Computed values

| Crystal | Symmetry | Case | Theory | Result | experiment |
|---|---|---|---|---|---|
| CoPd | P4/mmm | - | WC | mean density of states in a window of roughly ±0.2 eV centred on E_F 1.237 states/eV per atom; avg. Fermi velocity v_F 3.281 10⁵ m/s; spin polarization near the Fermi level -77.92 %; largest atomic spin magnetic moment 1.869 μ_B | CoPd (phase not stated): ordered moment = 2 μB (for Co, neutron diffraction) |
| ZnSiS3 | Cc, no. 9 | uniaxial [001] strain of -1.5% | PBEsol | electron effective mass 0.49 m_e | - |